- IrNaSe2 (space group Fd-3m, No. 227): r²SCAN+rVV10 total magnetic moment per atom 0.0 Bohr magnetons per atom
- Al33Au10Ga2N35 (space group P3m1, No. 156): PBEsol total magnetic moment per atom 0.0 Bohr magnetons per atom
- Ti3Os3Si2P (space group P-62m): r²SCAN+rVV10 total magnetic moment per atom 0.0 Bohr magnetons per atom
- delafossite AgO2Sc (space group R-3m, No. 166): r²SCANh total magnetic moment per atom 0.0 Bohr magnetons per atom